Calculated properties

Calculations on *CH2CNHC → *CH2CNC + *H over Co(0001) with harmonic transition-state theory on r2SCAN+rVV10//rev-vdW-DF2 (remark: the same calculation in rev-vdW-DF2 missed its lab check on barriers) yield a decadic logarithm of the forward rate coefficient in s⁻¹ at 200 °C of 2.1, a decadic logarithm of the forward rate coefficient in s⁻¹ at 300 °C of 4.0, a decadic logarithm of the forward rate coefficient in s⁻¹ at 400 °C of 5.4 and a lg(k_rev/s⁻¹) at 300 °C, site-normalised, unit coverages of 2.5.
With binary-encounter-Bethe (BEB) theory on Hartree-Fock orbitals with an ωB97M-V threshold, we obtain for gaseous Hacac (name: acetylacetone (enol)) (remark: not checked against measurements) a Maxwellian electron-impact ionization rate coefficient at T_e = 2 eV of 2.6e-16 m³/s, a Maxwellian electron-impact ionization rate coefficient at T_e = 3 eV of 2e-15 m³/s, a Maxwellian electron-impact ionization rate coefficient at T_e = 5 eV of 1.4e-14 m³/s and a Maxwellian electron-impact ionization rate coefficient at T_e = 10 eV of 8e-14 m³/s.
Calculations on the gas-phase dissociation HfCl(OH) → HfCl + OH with PBE0-D3(BJ)//ωB97X-D3(BJ) (remark: not checked against measurements; the spin-orbit correction may lower a closed shell slightly too much) yield a ΔE_diss(0 K) of 5.60 eV.
With PBEsol, we obtain for the band of the umbrella of CH3 bonded to Si (one mode per cell) at the reacting site after the step SiH3CH3(g) → SiH2CH3* + H* (at the two atoms of one dimer (bare Si and bare Si)) on adsorbate-free Si(001)-(2x1) (2.4 nm² cell) (remark: not checked against measurements; the product may have lower forms; rough, from few k-points) an IR intensity per cell summed over both in-plane directions of 3.0 km/mol.